According to HSE06, the La-Ru-Zn compound La4RuZn3 [Pmm2] has a calculated band-gap energy of 0.00 eV.
According to LDA, HgAu2GeS4 [I-42m] has a calculated band-gap energy of 0.00 eV.
According to GAM, Sn2Pb3SSe4 [R3m] (remark: doubtful: the cells may differ in a second way, such as a distortion that only some of them made, so their differences needn't come from the stated change) has a calculated band-gap energy of 0.89 eV.
According to HSE06+D3, SnIBr2 [C2/m] has a calculated band-gap energy of 2.90 eV.
At the HSE06 level, the nickel phosphide Ni3P2 [P-4m2] (+3% [100] uniaxial strain) shows a calculated band-gap energy of 0.00 eV.
According to HSE06, Sn2Cd3SeTe4 [Imm2] (in the Pb3Sn2SeTe4 lattice) has a calculated band-gap energy of 0.00 eV.
At the B3PW91 level, SnTiS2Se2 [P-3m1] (remark: doubtful) shows a calculated band-gap energy of 1.10 eV.
At the r2SCAN+SOC level, the Hf-Sc-Zn compound HfScZn4 [P63mc] shows a calculated band-gap energy of 0.00 eV.
According to HSE06, CsCdIrCl6 [P312] has a calculated band-gap energy of 3.92 eV.
At the sX-LDA level, the lead molybdenum fluoride PbMoF6 [P312] (+3% [0001] uniaxial strain) shows a calculated band-gap energy of 2.14 eV.
According to MS2, Pb2SnHgS4 [P2/m] (on the lattice of Pb2SnHgSe4) has a calculated band-gap energy of 0.00 eV.
According to r2SCAN+D3(BJ)-ATM, the Ag-Pd-Al compound Ag5PdAl9 [R3] has a calculated band-gap energy of 0.00 eV.
At the DD-RSH-CAM level, the magnesium hafnium titanium oxide MgHfTiO5 [Cmc21] (+2.4% biaxial strain parallel to (001)) shows a calculated band-gap energy of 6.35 eV.
According to HSE06, BaHgSb2 [P4/nmm] has a calculated band-gap energy of 0.00 eV.
At the TPSSh level, In2SSe2 [Cc] shows a calculated band-gap energy of 1.75 eV.
According to M06-SX, the calcium palladium copper phosphide Ca2PdCuP2 [P-6m2] (+2% biaxial strain parallel to (0001)) has a calculated band-gap energy of 0.00 eV.